Relaxed structures from a DFT study of Mg on Si's site at the C core of the basal 30° Shockley partial in SiC (P63mc)

They can include metastable forms and reference structures, such as a clean host or a free molecule. Learned potentials proposed many of the starting structures, and made any amorphous part.

The defect in the dipole's cell (C448MgSi447, charge +2), relaxed in r2SCAN:
896
Lattice="19.1785 -20.1684 -0.681 18.2296 20.1684 0.7312 0 0 12.3107" pbc="T T T"
C 20.71 -0.314 0.021
Si 11.853 0.219 0.041
Si 20.817 -2.203 0.14
C 15.397 -0.34 0.077
C 17.267 -17.957 0.18
Si 20.832 -17.33 0.19
C 20.884 -15.441 0.244
C 20.9 -5.355 0.246
Si 19.107 -4.732 0.233
C 19.058 -2.837 0.161
C 24.434 -2.802 0.195
Si 15.495 -2.229 0.199
Si 26.205 -2.15 0.215
C 15.551 -15.434 0.277
Si 19.113 -14.807 0.255
C 19.139 -12.913 0.288
C 24.5 -12.924 0.31
Si 15.588 -12.287 0.323
Si 20.925 -12.289 0.289
C 15.594 -10.407 0.326
C 20.932 -10.398 0.302
Si 17.373 -9.774 0.303
Si 22.714 -9.764 0.322
C 17.368 -7.884 0.287
C 22.707 -7.861 0.318
Si 15.589 -7.268 0.303
Si 20.919 -7.247 0.286
C 15.573 -5.388 0.278
Si 13.793 -4.778 0.331
Si 24.472 -4.703 0.282
C 13.761 -2.903 0.307
C 13.805 -12.903 0.363
C 10.257 -10.392 0.433
C 26.287 -10.402 0.38
Si 12.038 -9.776 0.38
Si 28.071 -9.771 0.443
C 12.035 -7.899 0.364
Si 10.253 -7.294 0.432
Si 26.285 -7.219 0.39
C 10.248 -5.428 0.447
C 26.281 -5.301 0.36
Si 10.251 -2.363 0.409
C 28.067 -7.854 0.469
Si 8.476 -4.794 0.515
Si 29.897 -4.704 0.53
C 31.672 -5.347 0.585
C 8.479 -2.917 0.564
C 29.937 -2.796 0.582
C 3.216 -2.843 0.669
Si 4.995 -2.219 0.662
Si 31.755 -2.194 0.671
Si 8.634 0.247 0.655
C 5.06 -0.325 0.763
C 31.875 -0.295 0.812
Si 3.316 0.315 0.781
Si 35.421 0.323 0.822
Si 30.15 0.355 0.881
C 3.419 2.205 0.871
Si 7.043 2.793 0.938
Si 33.745 2.85 0.948
C 8.838 2.117 0.99
C 30.202 2.248 1.011
C 7.086 4.689 0.991
Si 5.3 5.341 0.961
Si 7.111 7.86 1.035
Si 28.486 2.984 1.14
Si 10.695 5.295 1.11
Si 32.022 5.382 1.063
C 10.689 7.212 1.115
C 12.493 4.674 1.236
C 28.489 4.83 1.163
Si 26.708 5.43 1.245
C 26.707 7.3 1.237
Si 12.471 7.851 1.193
Si 28.486 7.909 1.176
C 12.464 9.755 1.206
Si 24.925 10.402 1.235
C 24.929 12.28 1.234
Si 12.474 12.921 1.239
C 25.001 2.255 1.331
Si 12.515 2.77 1.321
C 23.183 4.755 1.328
Si 16.073 5.345 1.312
Si 21.399 5.377 1.343
C 16.052 7.243 1.272
C 21.384 7.266 1.309
Si 17.825 7.876 1.298
Si 23.15 7.902 1.288
C 17.817 9.766 1.288
C 23.149 9.778 1.27
Si 14.248 10.388 1.254
Si 19.595 10.401 1.292
C 14.253 12.292 1.275
C 19.603 12.294 1.301
Si 17.828 12.915 1.306
Si 23.158 12.911 1.277
C 17.852 14.806 1.336
C 23.174 14.793 1.31
Si 16.082 15.437 1.33
Si 21.41 15.432 1.341
C 14.335 2.18 1.406
C 19.708 2.215 1.431
Si 17.912 2.835 1.42
Si 23.218 2.872 1.382
C 17.865 4.724 1.351
C 16.129 17.336 1.387
Si 17.923 17.964 1.411
C 23.354 -0.298 1.549
Si 19.81 0.321 1.542
Si 25.071 0.362 1.468
C 17.997 19.86 1.487
C 18.069 -0.324 1.574
Si 14.448 0.287 1.586
C 19.927 -17.959 1.714
Si 18.167 -17.327 1.73
C 16.406 -2.852 1.736
C 21.736 -2.824 1.7
Si 18.157 -2.213 1.689
Si 23.501 -2.188 1.699
C 12.659 -0.368 1.697
C 18.213 -15.44 1.787
Si 16.449 -14.803 1.818
Si 21.791 -14.813 1.793
C 21.817 -12.915 1.825
Si 18.253 -12.29 1.832
Si 23.605 -12.294 1.847
C 18.261 -10.403 1.84
Si 20.04 -9.769 1.838
C 20.034 -7.873 1.827
Si 18.251 -7.256 1.819
C 18.232 -5.368 1.785
C 23.585 -5.335 1.823
Si 16.448 -4.745 1.798
Si 21.783 -4.722 1.779
C 27.208 -2.719 1.823
Si 12.838 -2.25 1.822
C 16.47 -12.914 1.853
Si 12.926 -12.272 1.915
C 12.928 -10.4 1.911
C 23.609 -10.395 1.867
Si 14.706 -9.774 1.869
Si 25.393 -9.763 1.91
C 14.699 -7.887 1.851
C 25.389 -7.848 1.918
Si 12.917 -7.276 1.893
Si 23.598 -7.235 1.861
C 12.899 -5.398 1.883
Si 27.192 -4.664 1.903
Si 9.364 -9.775 1.984
C 9.362 -7.904 1.976
Si 7.589 -7.278 2.035
Si 28.967 -7.23 2.024
C 28.976 -5.317 2.039
Si 11.121 -4.777 1.97
C 11.08 -2.861 1.997
C 7.597 -5.405 2.063
Si 5.837 -4.75 2.117
Si 32.585 -4.726 2.147
Si 7.658 -2.261 2.143
Si 29.053 -2.168 2.122
C 5.871 -2.856 2.177
C 32.632 -2.824 2.208
Si 2.346 -2.208 2.219
C 7.799 -0.369 2.234
Si 34.436 -2.203 2.253
C 2.412 -0.312 2.297
C 34.523 -0.306 2.35
Si 0.662 0.32 2.312
Si 6.01 0.29 2.295
C 29.281 -0.292 2.418
Si 32.777 0.332 2.376
Si 27.647 0.555 2.36
C 6.117 2.178 2.445
Si 4.339 2.823 2.428
C 32.849 2.22 2.48
Si 31.108 2.873 2.547
C 4.39 4.716 2.483
Si 9.777 2.729 2.612
C 9.789 4.648 2.616
C 31.126 4.753 2.608
Si 7.999 5.311 2.553
C 8.007 7.224 2.579
Si 9.792 7.849 2.643
C 27.625 2.373 2.706
Si 29.376 5.427 2.69
C 13.374 7.23 2.745
C 29.376 7.296 2.707
C 9.787 9.758 2.671
Si 11.569 10.391 2.735
Si 25.854 2.932 2.83
C 25.829 4.795 2.804
Si 13.393 5.326 2.776
Si 24.05 5.404 2.849
C 18.722 7.256 2.844
C 24.043 7.283 2.825
Si 15.153 7.864 2.798
Si 20.491 7.887 2.845
Si 25.815 7.908 2.782
C 15.144 9.759 2.798
C 20.486 9.772 2.83
C 25.815 9.777 2.766
Si 16.925 10.394 2.824
Si 22.261 10.405 2.814
C 11.57 12.303 2.762
C 16.932 12.292 2.839
C 22.268 12.292 2.818
Si 15.154 12.914 2.824
Si 20.495 12.916 2.842
C 11.603 2.132 2.87
C 22.364 2.231 2.942
Si 15.237 2.821 2.931
C 15.191 4.711 2.851
C 20.529 4.737 2.893
Si 18.742 5.362 2.883
C 15.178 14.809 2.854
C 20.516 14.803 2.873
Si 18.749 15.436 2.886
C 18.791 17.331 2.942
C 26.078 -0.244 3.04
C 17.041 2.204 2.968
Si 20.574 2.851 2.955
C 15.414 -0.34 3.117
C 20.722 -0.312 3.105
Si 17.157 0.309 3.083
Si 22.459 0.34 3.064
C 19.063 -2.835 3.242
Si 20.823 -2.202 3.22
C 17.268 -17.958 3.26
Si 20.834 -17.331 3.266
C 20.885 -15.441 3.321
Si 19.114 -14.808 3.332
C 20.902 -5.353 3.326
Si 19.109 -4.731 3.311
C 13.755 -2.877 3.345
C 24.455 -2.787 3.269
Si 15.501 -2.227 3.259
Si 26.238 -2.134 3.292
Si 11.79 0.253 3.276
C 15.552 -15.435 3.356
C 13.806 -12.904 3.442
C 19.14 -12.914 3.366
C 24.498 -12.921 3.388
Si 15.588 -12.287 3.4
Si 20.926 -12.289 3.366
C 15.594 -10.406 3.402
C 20.932 -10.398 3.379
Si 17.372 -9.773 3.38
Si 22.714 -9.764 3.4
C 12.034 -7.899 3.443
C 17.366 -7.882 3.363
C 22.708 -7.861 3.396
Si 15.586 -7.265 3.38
Si 20.92 -7.246 3.364
C 15.57 -5.382 3.352
C 26.285 -5.299 3.433
Si 13.79 -4.765 3.395
Si 24.48 -4.696 3.357
C 10.257 -10.393 3.514
C 26.287 -10.401 3.457
Si 12.038 -9.776 3.458
Si 28.071 -9.77 3.52
C 28.068 -7.854 3.546
Si 10.254 -7.29 3.5
Si 26.286 -7.218 3.465
C 10.25 -5.422 3.515
Si 8.478 -4.792 3.602
Si 29.898 -4.712 3.609
Si 10.234 -2.321 3.626
C 31.674 -5.35 3.663
C 8.477 -2.918 3.668
C 3.218 -2.843 3.742
C 29.94 -2.809 3.667
Si 4.998 -2.219 3.732
Si 31.758 -2.195 3.753
C 5.074 -0.325 3.807
Si 3.324 0.314 3.84
C 31.878 -0.297 3.905
Si 8.589 0.265 3.86
Si 35.423 0.322 3.906
Si 30.154 0.36 3.939
C 3.422 2.204 3.946
Si 7.032 2.807 4.02
Si 33.747 2.849 4.026
Si 5.297 5.345 4.038
C 8.808 2.142 4.08
C 30.22 2.242 4.092
C 7.079 4.699 4.07
Si 32.024 5.38 4.141
Si 7.11 7.861 4.112
C 10.218 -0.504 4.161
Si 28.507 2.95 4.204
C 28.487 4.804 4.247
Si 10.699 5.301 4.183
C 10.69 7.217 4.19
C 12.504 4.695 4.306
Si 26.711 5.423 4.322
C 16.053 7.247 4.35
C 26.709 7.294 4.315
Si 12.473 7.855 4.268
Si 28.486 7.908 4.256
C 12.465 9.758 4.282
C 23.15 9.777 4.348
Si 14.249 10.389 4.331
Si 24.925 10.402 4.313
C 24.929 12.281 4.312
Si 12.475 12.919 4.316
C 25.006 2.271 4.404
Si 12.54 2.803 4.393
C 17.867 4.726 4.428
C 23.184 4.756 4.405
Si 16.075 5.35 4.391
Si 21.399 5.378 4.421
C 21.384 7.266 4.387
Si 17.826 7.877 4.376
Si 23.151 7.901 4.365
C 17.818 9.767 4.366
Si 19.596 10.401 4.37
C 14.254 12.292 4.352
C 19.604 12.294 4.38
Si 17.828 12.915 4.384
Si 23.158 12.911 4.354
C 17.852 14.806 4.415
C 23.174 14.793 4.384
Si 16.083 15.437 4.409
Si 21.41 15.433 4.417
Si 25.117 0.397 4.521
C 14.362 2.193 4.476
C 19.711 2.216 4.508
Si 17.916 2.838 4.498
Si 23.217 2.877 4.457
C 16.13 17.334 4.468
Si 17.923 17.963 4.491
C 18.066 -0.321 4.647
C 23.399 -0.291 4.628
Si 14.55 0.3 4.642
Si 19.812 0.322 4.619
C 17.998 19.859 4.572
C 12.859 -0.37 4.71
C 19.931 -17.96 4.793
Si 18.17 -17.328 4.809
C 16.398 -2.846 4.81
C 21.748 -2.817 4.778
Si 18.155 -2.21 4.765
Si 23.517 -2.185 4.775
C 18.214 -15.44 4.865
Si 16.45 -14.803 4.896
Si 21.788 -14.81 4.871
C 16.47 -12.913 4.931
C 21.815 -12.912 4.903
Si 18.254 -12.289 4.91
Si 23.605 -12.293 4.925
C 18.26 -10.402 4.918
C 23.61 -10.394 4.944
Si 14.709 -9.778 4.947
Si 20.04 -9.768 4.916
C 14.707 -7.897 4.929
C 20.033 -7.872 4.904
Si 18.249 -7.254 4.897
Si 23.599 -7.233 4.937
C 18.229 -5.365 4.862
C 23.588 -5.331 4.897
Si 16.443 -4.741 4.874
Si 21.788 -4.718 4.856
C 27.201 -2.732 4.906
Si 12.884 -2.26 4.887
Si 12.926 -12.274 4.993
C 12.928 -10.4 4.989
Si 25.393 -9.761 4.986
C 25.39 -7.846 4.994
Si 12.932 -7.288 4.969
C 12.931 -5.422 4.955
Si 11.159 -4.835 5.038
Si 27.189 -4.674 4.98
Si 9.365 -9.768 5.062
C 9.366 -7.891 5.055
Si 7.589 -7.275 5.114
Si 28.967 -7.232 5.103
C 7.593 -5.403 5.142
C 28.975 -5.321 5.118
C 11.175 -3.004 5.051
Si 5.831 -4.753 5.194
Si 32.584 -4.728 5.225
Si 7.606 -2.247 5.22
Si 29.029 -2.186 5.185
C 5.847 -2.867 5.255
C 32.632 -2.827 5.289
Si 2.356 -2.208 5.297
Si 34.435 -2.204 5.333
C 7.616 -0.353 5.319
C 2.435 -0.312 5.375
C 29.181 -0.277 5.427
C 34.52 -0.307 5.433
Si 0.675 0.318 5.391
Si 5.929 0.308 5.379
Si 32.777 0.333 5.452
C 6.096 2.193 5.522
Si 4.33 2.835 5.506
C 32.851 2.219 5.562
Si 31.115 2.875 5.623
C 4.384 4.723 5.561
Si 8 5.315 5.629
Si 27.621 0.541 5.741
Si 9.798 2.749 5.671
C 9.795 4.662 5.69
C 31.127 4.752 5.687
C 8.006 7.228 5.657
Si 9.792 7.852 5.72
C 9.787 9.76 5.748
C 27.603 2.336 5.774
Si 29.375 5.419 5.767
C 13.376 7.242 5.821
C 29.375 7.289 5.785
C 25.817 9.779 5.843
Si 11.57 10.391 5.813
C 11.57 12.302 5.84
C 10.254 -0.5 5.911
C 11.642 2.167 5.913
Si 25.829 2.937 5.916
C 15.192 4.72 5.93
C 25.827 4.792 5.884
Si 13.396 5.342 5.853
Si 24.047 5.405 5.928
C 18.721 7.256 5.923
C 24.044 7.284 5.903
Si 15.155 7.869 5.877
Si 20.491 7.888 5.923
Si 25.816 7.909 5.86
C 15.145 9.763 5.877
C 20.486 9.772 5.908
Si 16.926 10.395 5.902
Si 22.261 10.406 5.892
C 16.932 12.293 5.917
C 22.269 12.294 5.896
Si 15.154 12.914 5.902
Si 20.496 12.917 5.92
C 15.178 14.808 5.932
C 17.044 2.21 6.048
C 22.366 2.232 6.017
Si 15.239 2.831 6.012
Si 20.574 2.851 6.033
C 20.529 4.737 5.971
Si 18.742 5.363 5.962
C 20.518 14.804 5.952
Si 18.751 15.437 5.964
C 18.797 17.332 6.021
Si 22.469 0.342 6.14
C 15.442 -0.329 6.205
C 20.727 -0.31 6.178
C 26.068 -0.262 6.164
Si 11.888 0.288 6.153
Si 17.173 0.316 6.171
C 17.268 -17.957 6.339
Si 20.835 -17.331 6.346
C 19.064 -2.833 6.317
Si 15.508 -2.218 6.345
Si 20.825 -2.2 6.295
C 15.552 -15.435 6.434
C 20.885 -15.441 6.4
Si 19.115 -14.807 6.41
C 19.14 -12.913 6.443
Si 20.926 -12.289 6.444
C 17.365 -7.881 6.442
Si 20.92 -7.245 6.44
C 15.57 -5.38 6.432
C 20.903 -5.352 6.401
Si 19.109 -4.729 6.388
Si 24.478 -4.701 6.437
C 13.761 -2.87 6.43
C 24.453 -2.791 6.352
Si 26.236 -2.168 6.387
C 13.806 -12.905 6.519
C 24.498 -12.922 6.465
Si 15.588 -12.286 6.479
C 15.593 -10.405 6.482
C 20.933 -10.397 6.457
C 26.287 -10.398 6.534
Si 12.037 -9.773 6.536
Si 17.372 -9.772 6.458
Si 22.714 -9.763 6.477
C 12.034 -7.894 6.52
C 22.708 -7.86 6.472
Si 15.586 -7.263 6.458
Si 26.285 -7.221 6.543
C 26.283 -5.303 6.513
Si 13.79 -4.761 6.474
Si 10.258 -2.299 6.517
C 10.257 -10.393 6.589
Si 28.071 -9.77 6.598
C 28.068 -7.854 6.624
Si 10.256 -7.28 6.586
C 10.255 -5.404 6.599
C 31.67 -5.347 6.741
Si 8.484 -4.778 6.668
Si 29.893 -4.709 6.686
C 8.496 -2.898 6.713
C 29.927 -2.795 6.738
C 3.223 -2.842 6.826
Si 5.004 -2.218 6.818
Si 31.748 -2.199 6.827
Si 8.676 0.265 6.76
C 5.079 -0.324 6.917
Si 3.327 0.315 6.937
C 31.845 -0.297 6.968
Si 35.421 0.322 6.983
Si 30.129 0.377 7.021
C 3.423 2.204 7.026
C 8.838 2.134 7.131
Si 7.045 2.798 7.086
Si 33.747 2.85 7.106
C 7.083 4.695 7.144
Si 5.299 5.342 7.114
C 30.208 2.246 7.166
Si 32.024 5.38 7.219
Si 7.108 7.865 7.189
Si 28.5 2.946 7.301
C 28.478 4.795 7.321
Si 10.695 5.311 7.263
C 10.688 7.224 7.268
Si 12.473 7.855 7.348
Si 28.486 7.908 7.332
C 12.504 4.718 7.375
Si 26.704 5.423 7.404
C 16.051 7.248 7.429
C 26.709 7.293 7.393
Si 23.151 7.901 7.443
C 12.465 9.758 7.362
C 17.818 9.767 7.444
C 23.149 9.778 7.425
Si 14.249 10.39 7.409
Si 19.595 10.401 7.448
Si 24.925 10.403 7.39
C 14.253 12.294 7.43
C 24.929 12.282 7.389
Si 12.473 12.92 7.394
Si 23.159 12.912 7.433
C 24.999 2.268 7.488
Si 12.519 2.824 7.465
Si 23.209 2.878 7.539
C 17.865 4.727 7.508
C 23.182 4.757 7.483
Si 16.073 5.35 7.472
Si 21.397 5.379 7.5
C 21.383 7.267 7.465
Si 17.825 7.877 7.455
C 19.603 12.294 7.457
Si 17.828 12.916 7.462
C 17.852 14.806 7.492
C 23.176 14.795 7.466
Si 16.082 15.437 7.487
Si 21.412 15.433 7.497
C 16.129 17.334 7.546
C 12.816 -0.386 7.632
Si 25.093 0.395 7.64
C 14.347 2.204 7.552
C 19.71 2.217 7.586
Si 17.914 2.839 7.579
Si 17.923 17.964 7.568
C 17.998 19.859 7.647
C 18.069 -0.32 7.73
C 23.383 -0.294 7.708
Si 14.508 0.313 7.708
Si 19.811 0.323 7.697
Si 18.156 -2.21 7.843
C 19.929 -17.958 7.87
Si 18.169 -17.326 7.886
C 18.214 -15.439 7.943
Si 21.792 -14.813 7.948
C 18.231 -5.366 7.938
Si 21.785 -4.72 7.934
C 16.404 -2.849 7.889
C 21.743 -2.819 7.856
Si 23.51 -2.187 7.857
Si 16.45 -14.802 7.973
C 16.471 -12.913 8.008
C 21.817 -12.915 7.981
Si 18.254 -12.289 7.987
Si 23.605 -12.292 8.002
C 18.261 -10.402 7.995
C 23.609 -10.394 8.022
Si 14.704 -9.771 8.024
Si 20.04 -9.768 7.993
C 14.696 -7.882 8.006
C 20.034 -7.872 7.98
Si 12.915 -7.266 8.046
Si 18.25 -7.254 7.974
Si 23.598 -7.234 8.015
C 12.898 -5.378 8.032
C 23.586 -5.333 7.976
Si 16.447 -4.741 7.952
C 27.193 -2.74 7.99
Si 12.856 -2.227 7.974
Si 12.925 -12.274 8.069
C 12.927 -10.401 8.065
Si 9.364 -9.771 8.136
Si 25.393 -9.762 8.065
C 9.363 -7.898 8.128
C 25.389 -7.847 8.073
Si 11.121 -4.747 8.123
Si 27.187 -4.679 8.063
C 11.079 -2.792 8.146
Si 7.59 -7.273 8.188
Si 28.967 -7.232 8.181
C 7.601 -5.397 8.215
C 28.974 -5.317 8.196
Si 5.842 -4.745 8.272
Si 32.582 -4.725 8.303
C 5.886 -2.85 8.333
Si 7.68 -2.251 8.295
Si 29.018 -2.186 8.269
C 32.625 -2.822 8.365
Si 2.349 -2.207 8.373
Si 34.431 -2.203 8.409
C 7.855 -0.358 8.383
Si 6.032 0.294 8.446
C 2.417 -0.312 8.45
C 29.151 -0.272 8.504
C 34.506 -0.306 8.505
Si 0.666 0.32 8.467
Si 32.757 0.335 8.531
C 6.126 2.181 8.598
C 32.843 2.22 8.638
Si 4.343 2.823 8.582
C 4.392 4.716 8.638
Si 9.773 2.767 8.742
Si 31.106 2.875 8.711
Si 7.989 5.328 8.706
C 8 7.237 8.734
C 9.768 4.683 8.766
C 31.124 4.752 8.763
Si 29.371 5.418 8.847
Si 9.79 7.852 8.8
C 9.786 9.76 8.827
Si 27.605 0.542 8.911
C 27.593 2.337 8.864
Si 13.39 5.33 8.936
C 13.374 7.235 8.904
C 29.374 7.288 8.858
Si 25.815 7.909 8.938
C 25.816 9.778 8.92
Si 11.57 10.391 8.892
C 11.569 12.303 8.919
C 11.57 2.298 8.951
Si 25.819 2.937 9.007
C 15.188 4.713 9.011
C 20.527 4.738 9.05
C 25.824 4.793 8.964
Si 18.74 5.363 9.041
Si 24.044 5.406 9.008
C 18.72 7.256 9.001
C 24.042 7.284 8.981
Si 15.152 7.866 8.957
Si 20.49 7.888 9.001
C 15.143 9.761 8.955
C 20.485 9.772 8.986
Si 16.925 10.395 8.98
Si 22.26 10.406 8.969
C 16.931 12.293 8.995
C 22.268 12.293 8.973
Si 15.153 12.914 8.98
Si 20.495 12.917 8.997
C 15.176 14.81 9.01
C 20.517 14.804 9.029
Si 18.75 15.436 9.041
C 17.036 2.205 9.125
C 22.358 2.232 9.096
Si 15.23 2.82 9.091
Si 20.57 2.851 9.112
C 18.794 17.331 9.097
C 26.04 -0.267 9.236
Si 17.148 0.309 9.245
Si 22.447 0.34 9.22
C 15.404 -0.338 9.275
C 20.711 -0.312 9.254
C 17.267 -17.956 9.414
Si 20.836 -17.331 9.421
C 19.058 -2.835 9.397
C 24.446 -2.794 9.432
Si 15.497 -2.226 9.416
Si 20.818 -2.201 9.374
Mg 11.685 0.228 9.351
C 15.551 -15.434 9.51
C 20.886 -15.441 9.477
Si 19.115 -14.807 9.487
C 19.14 -12.913 9.521
C 24.496 -12.919 9.544
Si 20.926 -12.289 9.521
C 20.932 -10.398 9.534
Si 17.372 -9.773 9.534
C 17.366 -7.882 9.517
Si 15.587 -7.265 9.535
Si 20.92 -7.246 9.518
C 15.57 -5.382 9.506
C 20.901 -5.353 9.479
Si 13.791 -4.764 9.549
Si 19.107 -4.731 9.466
Si 24.475 -4.703 9.517
C 13.753 -2.879 9.5
Si 26.227 -2.166 9.472
C 13.806 -12.904 9.595
Si 15.588 -12.286 9.554
C 15.594 -10.405 9.555
C 26.286 -10.399 9.614
Si 12.038 -9.774 9.611
Si 22.714 -9.765 9.555
C 12.035 -7.895 9.596
C 22.708 -7.861 9.55
Si 26.284 -7.221 9.623
C 26.281 -5.305 9.593
C 10.257 -10.391 9.665
Si 28.071 -9.77 9.677
C 28.067 -7.854 9.702
Si 10.255 -7.287 9.651
C 10.253 -5.415 9.665
C 31.668 -5.344 9.819
Si 8.479 -4.794 9.758
Si 29.891 -4.702 9.766
C 8.477 -2.917 9.829
C 29.921 -2.786 9.82
Si 10.249 -2.349 9.831
C 3.222 -2.842 9.896
Si 5.003 -2.218 9.886
Si 31.742 -2.194 9.907
C 5.081 -0.322 9.956
C 31.829 -0.292 10.048
Si 3.327 0.315 9.99
Si 8.566 0.301 10.046
Si 35.42 0.323 10.057
Si 30.102 0.38 10.142
C 3.425 2.205 10.1
C 8.815 2.161 10.23
C 30.197 2.253 10.247
Si 7.03 2.815 10.175
Si 33.745 2.851 10.182
C 7.076 4.705 10.225
Si 5.295 5.348 10.195
Si 10.693 5.3 10.337
Si 32.023 5.381 10.297
C 10.688 7.216 10.347
Si 7.108 7.864 10.269
Si 28.479 2.952 10.402
C 28.479 4.805 10.397
Si 12.471 7.852 10.428
Si 28.485 7.91 10.408
C 12.464 9.755 10.44
Si 12.511 2.775 10.526
C 12.496 4.687 10.465
Si 16.07 5.346 10.55
Si 26.705 5.427 10.484
C 16.051 7.244 10.508
C 21.383 7.267 10.542
C 26.708 7.297 10.47
Si 17.825 7.876 10.532
Si 23.15 7.903 10.521
C 17.817 9.766 10.522
C 23.149 9.779 10.503
Si 14.248 10.389 10.487
Si 19.595 10.401 10.526
Si 24.925 10.404 10.466
C 14.251 12.294 10.508
C 19.603 12.294 10.535
C 24.93 12.283 10.464
Si 12.472 12.921 10.472
Si 17.827 12.915 10.539
Si 23.159 12.912 10.507
C 23.176 14.795 10.537
C 10.05 -0.621 10.614
C 14.334 2.17 10.625
C 24.988 2.261 10.566
Si 23.209 2.875 10.617
C 17.863 4.724 10.586
C 23.179 4.757 10.561
Si 21.397 5.379 10.577
C 17.852 14.806 10.57
Si 16.082 15.437 10.564
Si 21.411 15.434 10.571
C 16.129 17.335 10.621
Si 17.923 17.964 10.644
Si 25.069 0.375 10.72
C 19.705 2.215 10.665
Si 17.909 2.834 10.656
C 17.996 19.86 10.722
C 18.048 -0.324 10.809
C 23.351 -0.294 10.768
Si 14.486 0.266 10.798
Si 19.798 0.32 10.775
C 19.931 -17.959 10.946
C 21.736 -2.823 10.932
Si 18.146 -2.212 10.922
Si 23.498 -2.184 10.933
Si 18.169 -17.327 10.963
C 18.214 -15.439 11.02
Si 21.787 -14.809 11.027
C 18.228 -5.367 11.017
Si 16.441 -4.743 11.031
Si 21.783 -4.722 11.011
C 16.39 -2.848 10.969
C 12.848 -0.479 10.995
Si 16.449 -14.802 11.05
C 16.47 -12.912 11.085
C 21.815 -12.912 11.059
Si 12.926 -12.271 11.146
Si 18.253 -12.289 11.065
Si 23.604 -12.293 11.081
C 12.929 -10.399 11.142
C 18.26 -10.403 11.072
C 23.609 -10.395 11.1
Si 14.711 -9.779 11.102
Si 20.04 -9.769 11.071
Si 25.393 -9.762 11.144
C 14.71 -7.9 11.084
C 20.033 -7.872 11.058
Si 12.935 -7.294 11.124
Si 18.249 -7.255 11.052
Si 23.597 -7.236 11.093
C 12.936 -5.432 11.112
C 23.584 -5.337 11.053
Si 27.188 -4.673 11.141
C 27.193 -2.738 11.066
Si 12.888 -2.3 11.076
Si 9.366 -9.769 11.214
C 9.366 -7.893 11.205
C 25.388 -7.848 11.152
Si 11.16 -4.86 11.203
C 11.178 -3.042 11.238
Si 7.588 -7.278 11.267
Si 28.967 -7.23 11.258
C 7.59 -5.408 11.295
C 28.974 -5.317 11.274
Si 5.829 -4.754 11.35
Si 32.583 -4.725 11.379
C 5.843 -2.867 11.412
C 32.629 -2.823 11.437
Si 7.6 -2.248 11.382
Si 29.017 -2.159 11.361
Si 2.355 -2.207 11.45
Si 34.433 -2.202 11.484
C 2.433 -0.312 11.525
C 7.589 -0.346 11.497
Si 0.673 0.319 11.542
Si 5.908 0.314 11.539
C 29.143 -0.256 11.628
C 34.514 -0.305 11.576
Si 32.768 0.336 11.604
C 6.094 2.197 11.679
C 32.844 2.222 11.712
Si 4.328 2.838 11.663
C 4.383 4.725 11.717
Si 9.795 2.738 11.837
Si 31.104 2.876 11.787
C 9.793 4.652 11.849
C 31.125 4.755 11.839
Si 8 5.312 11.786
C 8.006 7.225 11.812
C 27.586 2.377 11.936
Si 29.374 5.429 11.92
C 29.376 7.297 11.934
Si 9.792 7.849 11.878
C 9.786 9.757 11.905
C 25.819 4.801 12.04
Si 13.387 5.318 12.015
C 13.372 7.227 11.982
Si 15.151 7.863 12.034
Si 25.814 7.911 12.015
C 15.142 9.759 12.032
C 25.816 9.781 11.997
Si 11.569 10.391 11.969
Si 22.261 10.406 12.046
C 11.569 12.303 11.996
C 22.269 12.294 12.05
C 11.621 2.122 12.075
Si 25.829 2.941 12.07
C 15.185 4.703 12.087
C 20.528 4.737 12.127
Si 18.741 5.362 12.117
Si 24.045 5.409 12.084
C 18.721 7.255 12.078
C 24.041 7.287 12.058
Si 20.491 7.888 12.079
C 20.486 9.772 12.063
Si 16.924 10.394 12.058
C 16.931 12.292 12.072
Si 15.153 12.914 12.057
Si 20.496 12.917 12.074
C 15.177 14.809 12.087
C 20.518 14.804 12.105
Si 18.751 15.437 12.118
C 10.188 -0.564 12.169
C 25.948 -0.285 12.241
C 17.03 2.202 12.205
C 22.359 2.23 12.176
Si 15.219 2.808 12.164
Si 20.572 2.85 12.19
C 18.796 17.333 12.174
Si 17.142 0.307 12.336
Si 22.448 0.337 12.292
Si 27.582 0.559 12.291
